{"compound": "pair of neutral Na and I atoms in vacuum", "system": "best candidate found for the electronic ground state", "method": "scalar-relativistic r2SCAN", "HOMO level at 0.2 Å separation [eV]": -1.43, "HOMO level at 0.25 Å separation [eV]": -3.46, "HOMO level at 0.3 Å separation [eV]": -4.75, "HOMO level at 0.35 Å separation [eV]": -1.80, "HOMO level at 0.4 Å separation [eV]": -1.74, "HOMO level at 0.45 Å separation [eV]": -1.82}
{"compound": "an isolated pair of neutral Pd and Xe atoms", "system": "lowest electronic state found", "method": "scalar-relativistic r2SCAN", "HOMO level at 0.35 Å separation [eV]": -5.21, "HOMO level at 0.4 Å separation [eV]": -5.19, "HOMO level at 0.45 Å separation [eV]": -5.26, "HOMO level at 0.5 Å separation [eV]": -4.49, "HOMO level at 0.6 Å separation [eV]": -4.63, "HOMO level at 0.7 Å separation [eV]": -2.95}
{"compound": "pair of neutral As and Sb atoms in vacuum", "system": "best candidate found for the electronic ground state", "method": "scalar-relativistic r2SCAN", "HOMO level at 1.3 Å separation [eV]": -4.44, "HOMO level at 1.4 Å separation [eV]": -4.84, "HOMO level at 1.5 Å separation [eV]": -5.22, "HOMO level at 1.6 Å separation [eV]": -5.56, "HOMO level at 1.8 Å separation [eV]": -6.10, "HOMO level at 2 Å separation [eV]": -6.45}
{"compound": "pair of neutral Mo and Cd atoms in vacuum", "system": "best candidate found for the electronic ground state", "method": "scalar-relativistic r2SCAN", "HOMO level at 0.8 Å separation [eV]": -3.16, "HOMO level at 0.9 Å separation [eV]": -3.57, "HOMO level at 1 Å separation [eV]": -3.98, "HOMO level at 1.1 Å separation [eV]": -4.19, "HOMO level at 1.2 Å separation [eV]": -4.09, "HOMO level at 1.3 Å separation [eV]": -3.67}
{"compound": "pair of neutral B and Tl atoms in vacuum", "system": "best candidate found for the electronic ground state", "method": "scalar-relativistic r2SCAN", "HOMO level at 1.8 Å separation [eV]": -5.23, "HOMO level at 2 Å separation [eV]": -4.92}
{"compound": "pair of neutral C and Cl atoms in vacuum", "system": "best candidate found for the electronic ground state", "method": "scalar-relativistic r2SCAN", "HOMO level at 0.8 Å separation [eV]": -3.93, "HOMO level at 0.9 Å separation [eV]": -3.62, "HOMO level at 1 Å separation [eV]": -3.58, "HOMO level at 1.1 Å separation [eV]": -3.68, "HOMO level at 1.2 Å separation [eV]": -3.87, "HOMO level at 1.3 Å separation [eV]": -4.13}
{"compound": "pair of neutral C and In atoms in vacuum", "system": "best candidate found for the electronic ground state", "method": "scalar-relativistic r2SCAN", "HOMO level at 1 Å separation [eV]": -6.17, "HOMO level at 1.1 Å separation [eV]": -6.17, "HOMO level at 1.2 Å separation [eV]": -6.07, "HOMO level at 1.3 Å separation [eV]": -5.88, "HOMO level at 1.4 Å separation [eV]": -5.65, "HOMO level at 1.5 Å separation [eV]": -5.41}
{"compound": "pair of neutral Si and Cd atoms in vacuum", "system": "best candidate found for the electronic ground state", "method": "scalar-relativistic r2SCAN", "HOMO level at 1.8 Å separation [eV]": -5.28, "HOMO level at 2 Å separation [eV]": -5.07, "HOMO level at 2.2 Å separation [eV]": -4.88, "HOMO level at 2.4 Å separation [eV]": -4.74}
{"compound": "pair of neutral Ag and Os atoms in vacuum", "system": "best candidate found for the electronic ground state", "method": "scalar-relativistic r2SCAN", "HOMO level at 0.9 Å separation [eV]": -5.07, "HOMO level at 1 Å separation [eV]": -5.25, "HOMO level at 1.1 Å separation [eV]": -5.36, "HOMO level at 1.2 Å separation [eV]": -5.04, "HOMO level at 1.3 Å separation [eV]": -4.76, "HOMO level at 1.4 Å separation [eV]": -4.76}
{"compound": "pair of neutral Li and Xe atoms in vacuum", "system": "best candidate found for the electronic ground state", "method": "scalar-relativistic r2SCAN", "HOMO level at 0.1 Å separation [eV]": -2.40, "HOMO level at 0.125 Å separation [eV]": -1.99, "HOMO level at 0.15 Å separation [eV]": -2.33, "HOMO level at 0.2 Å separation [eV]": -2.31, "HOMO level at 0.25 Å separation [eV]": -2.32, "HOMO level at 0.3 Å separation [eV]": -2.34}
{"compound": "an isolated pair of neutral Zr and Pt atoms", "system": "lowest electronic state found", "method": "scalar-relativistic r2SCAN", "HOMO level at 0.35 Å separation [eV]": -5.01, "HOMO level at 0.4 Å separation [eV]": -2.66, "HOMO level at 0.45 Å separation [eV]": -3.06, "HOMO level at 0.5 Å separation [eV]": -3.28, "HOMO level at 0.6 Å separation [eV]": -2.58, "HOMO level at 0.7 Å separation [eV]": -3.56}
{"compound": "pair of neutral Si and Pb atoms in vacuum", "system": "best candidate found for the electronic ground state", "method": "scalar-relativistic r2SCAN", "HOMO level at 2 Å separation [eV]": -5.24, "HOMO level at 2.2 Å separation [eV]": -4.91}
{"compound": "pair of neutral Br and Zr atoms in vacuum", "system": "best candidate found for the electronic ground state", "method": "scalar-relativistic r2SCAN", "HOMO level at 2.2 Å separation [eV]": -3.75}
{"compound": "pair of neutral Zn and As atoms in vacuum", "system": "best candidate found for the electronic ground state", "method": "scalar-relativistic r2SCAN", "HOMO level at 2 Å separation [eV]": -4.75, "HOMO level at 2.2 Å separation [eV]": -4.62, "HOMO level at 2.4 Å separation [eV]": -4.79}
{"compound": "pair of neutral O and Se atoms in vacuum", "system": "best candidate found for the electronic ground state", "method": "scalar-relativistic r2SCAN", "HOMO level at 0.15 Å separation [eV]": -2.56, "HOMO level at 0.2 Å separation [eV]": -3.02, "HOMO level at 0.25 Å separation [eV]": -3.25, "HOMO level at 0.3 Å separation [eV]": -3.25, "HOMO level at 0.35 Å separation [eV]": -3.79, "HOMO level at 0.4 Å separation [eV]": -4.32}
{"compound": "pair of neutral Be and I atoms in vacuum", "system": "best candidate found for the electronic ground state", "method": "scalar-relativistic r2SCAN", "HOMO level at 1 Å separation [eV]": -2.98, "HOMO level at 1.1 Å separation [eV]": -3.50, "HOMO level at 1.2 Å separation [eV]": -3.88, "HOMO level at 1.3 Å separation [eV]": -4.12, "HOMO level at 1.4 Å separation [eV]": -4.27, "HOMO level at 1.5 Å separation [eV]": -4.39}